Q: What does GGA-PBEsol give for ZnGa2GeO6 (R3, no. 146) (using the ZnIn2GeO6 cell parameters)?
A: The Voigt–Reuss–Hill shear modulus is 34.73 GPa, the VRH-averaged elastic modulus E is 72.23 GPa, the elastic stiffness constant C11 is 179.5 GPa, the elastic stiffness constant C12 is 69.01 GPa and the elastic stiffness constant C13 is -38.50 GPa.

Q: What does MACE-MPA-0 (machine-learned potential) give for CoPt12Rh3 (P4/mmm)?
A: The Voigt–Reuss–Hill shear modulus is 78.62 GPa, the VRH-averaged elastic modulus E is 213.4 GPa, the elastic stiffness constant C11 is 321.9 GPa, the elastic stiffness constant C12 is 215.7 GPa, the elastic stiffness constant C13 is 211.7 GPa and the elastic stiffness constant C33 is 322.0 GPa.

Task: estimate the PET-MAD-S 1.6+D3(BJ) (machine-learned potential) result for CSe2 (P4_2/mnm, no. 136) (external pressure of 1.5 GPa).
Answer: Voigt–Reuss–Hill shear modulus 4.51 GPa, VRH-averaged elastic modulus E 12.24 GPa, elastic stiffness constant C11 16.27 GPa, elastic stiffness constant C12 11.83 GPa, elastic stiffness constant C13 13.76 GPa and elastic stiffness constant C33 19.61 GPa

Task: estimate the SevenNet-l3i5 (machine-learned potential) result for Cu3AuPd6 (C2, no. 5).
Answer: Voigt–Reuss–Hill shear modulus 39.78 GPa, VRH-averaged elastic modulus E 109.8 GPa, Poisson's ratio ν_H in the Hill approximation 0.380, aggregate compressional wave velocity V_P 4.216 km s⁻¹, isotropic aggregate V_S 1.857 km s⁻¹ and elastic-constant Debye temperature T_D 254.3 K

Task: estimate the Stillinger-Weber (force field) result for ordered Cd0.25Hg0.25Zn0.5S (Ama2, no. 40).
Answer: Voigt–Reuss–Hill shear modulus 29.35 GPa, VRH-averaged elastic modulus E 77.84 GPa, highest zone-center phonon frequency of the computed cell 449.3 cm⁻¹, total energy with respect to the I-4-ordered phase 6.133 meV/atom, Poisson's ratio ν_H in the Hill approximation 0.326 and aggregate compressional wave velocity V_P 4.618 km s⁻¹

Q: What does MACE-MPA-0 (machine-learned potential) give for Fe2PdNi5 (Pbam, no. 55)?
A: The Voigt–Reuss–Hill shear modulus is 92.62 GPa, the VRH-averaged elastic modulus E is 240.5 GPa, the Poisson's ratio ν_H in the Hill approximation is 0.298, the aggregate compressional wave velocity V_P is 5.987 km s⁻¹, the isotropic aggregate V_S is 3.211 km s⁻¹ and the elastic-constant Debye temperature T_D is 468.6 K.

Q: What does PET-OMat-S (machine-learned potential) give for LaY2In3Se6 (C2/c, no. 15)?
A: The Voigt–Reuss–Hill shear modulus is 19.79 GPa, the VRH-averaged elastic modulus E is 49.94 GPa, the highest zone-center phonon frequency of the computed cell is 180.1 cm⁻¹, the configurational energy relative to the ordered C2/m structure containing 67% unlike pairs is 0.075 meV/atom, the Poisson's ratio ν_H in the Hill approximation is 0.262 and the aggregate compressional wave velocity V_P is 3.425 km s⁻¹.

Q: What does PET-MAD-S 1.6 (machine-learned potential) give for La6Zn4CdSi (Cmmm)?
A: The Voigt–Reuss–Hill shear modulus is 11.82 GPa, the VRH-averaged elastic modulus E is 32.84 GPa, the Poisson's ratio ν_H in the Hill approximation is 0.389, the aggregate compressional wave velocity V_P is 3.185 km s⁻¹, the isotropic aggregate V_S is 1.358 km s⁻¹ and the elastic-constant Debye temperature T_D is 153.0 K.

Task: estimate the EAM (force field) result for Fe2CoPt2Ni (P4mm, no. 99).
Answer: Voigt–Reuss–Hill shear modulus 51.91 GPa, VRH-averaged elastic modulus E 142.6 GPa, elastic stiffness constant C11 281.8 GPa, elastic stiffness constant C12 132.1 GPa, elastic stiffness constant C13 176.5 GPa and elastic stiffness constant C33 185.6 GPa

Q: What does MACE-MPA-0 (machine-learned potential) give for TmInTe2 (R-3m, no. 166)?
A: The Voigt–Reuss–Hill shear modulus is 18.94 GPa, the VRH-averaged elastic modulus E is 45.98 GPa, the elastic stiffness constant C11 is 53.78 GPa, the elastic stiffness constant C12 is 9.21 GPa, the elastic stiffness constant C13 is 15.32 GPa and the elastic stiffness constant C33 is 54.16 GPa.

Task: estimate the GGA-PBEsol result for Ba2CN2Cl2 (C2/m).
Answer: Voigt–Reuss–Hill shear modulus 12.60 GPa, VRH-averaged elastic modulus E 34.23 GPa, Poisson's ratio ν_H in the Hill approximation 0.358, aggregate compressional wave velocity V_P 3.866 km s⁻¹ and isotropic aggregate V_S 1.817 km s⁻¹

Task: estimate the PET-OMat-S (machine-learned potential) result for Fe3Rh5 (P4/mmm, no. 123).
Answer: Voigt–Reuss–Hill shear modulus 137.7 GPa, VRH-averaged elastic modulus E 259.7 GPa, elastic stiffness constant C11 266.4 GPa, elastic stiffness constant C12 -76.95 GPa, elastic stiffness constant C13 29.13 GPa and elastic stiffness constant C33 208.6 GPa

Q: What does PET-OMAD-S (machine-learned potential) give for Mg3N2 (P6_3/mmc, no. 194)?
A: The Voigt–Reuss–Hill shear modulus is 73.20 GPa, the VRH-averaged elastic modulus E is 180.2 GPa, the elastic stiffness constant C11 is 210.5 GPa, the elastic stiffness constant C12 is 92.16 GPa, the elastic stiffness constant C13 is 48.67 GPa and the elastic stiffness constant C33 is 209.0 GPa.

Task: estimate the MACE-MPA-0 (machine-learned potential) result for Bi2CN2O2 (P6_3/mmc, no. 194).
Answer: Voigt–Reuss–Hill shear modulus 26.51 GPa, VRH-averaged elastic modulus E 73.56 GPa, elastic stiffness constant C11 131.4 GPa, elastic stiffness constant C12 74.77 GPa, elastic stiffness constant C13 97.74 GPa and elastic stiffness constant C33 232.9 GPa

Task: estimate the CHGNet 0.3.0 (machine-learned potential) result for Mg2Ni (Fm-3m, no. 225).
Answer: Voigt–Reuss–Hill shear modulus 16.29 GPa, VRH-averaged elastic modulus E 44.01 GPa, elastic stiffness constant C11 84.83 GPa, elastic stiffness constant C12 31.18 GPa, elastic stiffness constant C44 11.53 GPa and Poisson's ratio ν_H in the Hill approximation 0.350

Task: estimate the PET-OMat-S (machine-learned potential) result for Mo2WGe2 (P4/mbm, no. 127).
Answer: Voigt–Reuss–Hill shear modulus 62.15 GPa, VRH-averaged elastic modulus E 169.1 GPa, elastic stiffness constant C11 254.3 GPa, elastic stiffness constant C12 189.7 GPa, elastic stiffness constant C13 168.8 GPa and elastic stiffness constant C33 252.8 GPa

Q: What does r2SCAN+rVV10 give for Hf2TiS6 (P-31m, no. 162)?
A: The Voigt–Reuss–Hill shear modulus is 28.26 GPa, the VRH-averaged elastic modulus E is 68.85 GPa, the elastic stiffness constant C11 is 155.3 GPa, the elastic stiffness constant C12 is 31.02 GPa and the elastic stiffness constant C13 is 9.13 GPa.

Q: What does SevenNet-0+D3(BJ) (machine-learned potential) give for ordered Cs1.5Rb0.5Se (Fmmm, no. 69)?
A: The Voigt–Reuss–Hill shear modulus is 4.80 GPa, the VRH-averaged elastic modulus E is 12.91 GPa, the highest zone-center phonon frequency of the computed cell is 92.01 cm⁻¹, the total energy with respect to the P-4m2-ordered phase is -0.976 meV/atom, the Poisson's ratio ν_H in the Hill approximation is 0.344 and the aggregate compressional wave velocity V_P is 2.330 km s⁻¹.

Task: estimate the PET-OMat-S+D3(BJ) (machine-learned potential) result for PbMg2Zn2SeTe4 (Cm).
Answer: Voigt–Reuss–Hill shear modulus 15.33 GPa, VRH-averaged elastic modulus E 40.76 GPa, Poisson's ratio ν_H in the Hill approximation 0.329, aggregate compressional wave velocity V_P 3.351 km s⁻¹, isotropic aggregate V_S 1.691 km s⁻¹ and elastic-constant Debye temperature T_D 181.2 K

Task: estimate the SevenNet-0 (machine-learned potential) result for ordered TiP0.25Sb0.625As0.125 (Fmm2, no. 42) (remark: doubtful: it relaxed to a cell whose proportions differ from the given one's by over 8%).
Answer: Voigt–Reuss–Hill shear modulus 35.30 GPa, VRH-averaged elastic modulus E 94.23 GPa, Poisson's ratio ν_H in the Hill approximation 0.335, aggregate compressional wave velocity V_P 4.874 km s⁻¹, isotropic aggregate V_S 2.429 km s⁻¹ and elastic-constant Debye temperature T_D 301.1 K

Task: estimate the PET-OMAD-S (machine-learned potential) result for CaPdCuGa2 (I-4m2, no. 119).
Answer: Voigt–Reuss–Hill shear modulus 19.71 GPa, VRH-averaged elastic modulus E 54.41 GPa, elastic stiffness constant C11 98.40 GPa, elastic stiffness constant C12 47.57 GPa, elastic stiffness constant C13 77.43 GPa and elastic stiffness constant C33 111.7 GPa

Task: estimate the MACE-MPA-0 (machine-learned potential) result for RhCo2Cu2Al5 (C2/m, no. 12).
Answer: Voigt–Reuss–Hill shear modulus 64.63 GPa, VRH-averaged elastic modulus E 167.2 GPa, Poisson's ratio ν_H in the Hill approximation 0.293, aggregate compressional wave velocity V_P 6.133 km s⁻¹, isotropic aggregate V_S 3.316 km s⁻¹ and elastic-constant Debye temperature T_D 461.2 K

Q: What does PET-OMat-S (machine-learned potential) give for Mn4Pt5 (I4/mmm) (remark: not the ground state)?
A: The Voigt–Reuss–Hill shear modulus is 52.31 GPa, the VRH-averaged elastic modulus E is 140.0 GPa, the elastic stiffness constant C11 is 203.1 GPa, the elastic stiffness constant C12 is 112.3 GPa, the elastic stiffness constant C13 is 116.4 GPa and the elastic stiffness constant C33 is 200.4 GPa.

Task: estimate the GGA-PBEsol result for hexagonal La2O3 (P-3m1, no. 164).
Answer: Voigt–Reuss–Hill shear modulus 43.65 GPa, VRH-averaged elastic modulus E 117.2 GPa, elastic stiffness constant C11 215.9 GPa, elastic stiffness constant C12 130.7 GPa and elastic stiffness constant C13 86.37 GPa

Q: What does GGA-PBEsol give for Ta4Ti3 (P6/mmm, no. 191) (remark: doubtful: the cell is unstable against strain in DFT)?
A: The Voigt–Reuss–Hill shear modulus is 25.68 GPa, the VRH-averaged elastic modulus E is 73.15 GPa, the elastic stiffness constant C11 is 186.1 GPa, the elastic stiffness constant C12 is 130.7 GPa, the elastic stiffness constant C13 is 144.6 GPa and the elastic stiffness constant C33 is 270.8 GPa.

Task: estimate the MACE-MPA-0 (machine-learned potential) result for MoPt2Cu (I4/mmm, no. 139).
Answer: Voigt–Reuss–Hill shear modulus 103.2 GPa, VRH-averaged elastic modulus E 273.7 GPa, elastic stiffness constant C11 353.7 GPa, elastic stiffness constant C12 217.1 GPa, elastic stiffness constant C13 205.1 GPa and elastic stiffness constant C33 403.7 GPa

Task: estimate the PET-OMat-S (machine-learned potential) result for Mo3Mg (Pm-3n, no. 223).
Answer: Voigt–Reuss–Hill shear modulus 24.64 GPa, VRH-averaged elastic modulus E 70.54 GPa, elastic stiffness constant C11 197.3 GPa, elastic stiffness constant C12 158.6 GPa, elastic stiffness constant C44 28.96 GPa and Poisson's ratio ν_H in the Hill approximation 0.431

Task: estimate the MACE-MPA-0+D3(BJ) (machine-learned potential) result for LiZrCoSi (F-43m, no. 216).
Answer: Voigt–Reuss–Hill shear modulus 111.5 GPa, VRH-averaged elastic modulus E 281.1 GPa, elastic stiffness constant C11 326.6 GPa, elastic stiffness constant C12 130.0 GPa, elastic stiffness constant C44 121.3 GPa and Poisson's ratio ν_H in the Hill approximation 0.261

Task: estimate the MEAM (force field) result for AgCu (R-3m, no. 166).
Answer: Voigt–Reuss–Hill shear modulus 44.80 GPa, VRH-averaged elastic modulus E 120.8 GPa, elastic stiffness constant C11 179.4 GPa, elastic stiffness constant C12 87.20 GPa, elastic stiffness constant C13 111.2 GPa and elastic stiffness constant C33 237.3 GPa

Task: estimate the MACE-MPA-0 (machine-learned potential) result for YSn3 (I4/mmm, no. 139).
Answer: Voigt–Reuss–Hill shear modulus 20.20 GPa, VRH-averaged elastic modulus E 53.74 GPa, elastic stiffness constant C11 81.48 GPa, elastic stiffness constant C12 36.39 GPa, elastic stiffness constant C13 41.03 GPa and elastic stiffness constant C33 74.18 GPa

Task: estimate the PET-OMAD-S (machine-learned potential) result for In3Bi3Te5Se (Cm).
Answer: Voigt–Reuss–Hill shear modulus 12.24 GPa, VRH-averaged elastic modulus E 32.30 GPa, Poisson's ratio ν_H in the Hill approximation 0.320, aggregate compressional wave velocity V_P 2.512 km s⁻¹, isotropic aggregate V_S 1.293 km s⁻¹ and elastic-constant Debye temperature T_D 135.9 K

Q: What does PET-OMat-S (machine-learned potential) give for Co4PdCu (P-6, no. 174)?
A: The Voigt–Reuss–Hill shear modulus is 72.50 GPa, the VRH-averaged elastic modulus E is 191.8 GPa, the elastic stiffness constant C11 is 283.5 GPa, the elastic stiffness constant C12 is 143.2 GPa, the elastic stiffness constant C13 is 113.6 GPa and the elastic stiffness constant C33 is 316.1 GPa.